DFT results

| compound | space group | system | method | phonon frequency at which cumulative κ_lat reaches 50% of the total [1/cm] | phonon frequency at which cumulative κ_lat reaches 90% of the total [1/cm] |
|---|---|---|---|---|---|
| Na4MgGe2Se6 | C2 | at 300 K | DFT-r2SCAN | 39 | 83 |
| Ba₅Te₄Se | No. 71 | evaluated at temperature T = 600 K | r2SCAN+rVV10 | 42 | 79 |
| VInMgO₄ | No. 91 | evaluated at temperature T = 600 K | r2SCAN+U | 70 | 199 |
| holmium chromite | No. 62 | evaluated at temperature T = 300 K | r2SCAN+U | 65 | 245 |
| Ni2MnGeO6 | R3 | at 600 K | r2SCAN+U | 96 | 237 |
| Cu3V2O8 | P21/c | at 600 K | DFT-r2SCAN | 59 | 192 |
| Gd₅La₃O₁₂ | No. 24 | evaluated at temperature T = 300 K | DFT-r2SCAN | 43 | 99 |
| Cr3O4 | I41/amd | at 600 K | r2SCAN+U | 66 | 240 |